- beta-Ga2O3 (space group C2/m), Ni interstitial (Ni_i), +2 charge state with 2 unpaired e⁻: HSE06 hybrid DFT minimum principal value of the onsite force-constant tensor Φii of the nickel atom 13.6 eV/Å², middle eigenvalue of the on-site force-constant matrix of Ni 17.0 eV/Å², maximum principal value of the onsite force-constant tensor Φii of the nickel atom 22.8 eV/Å²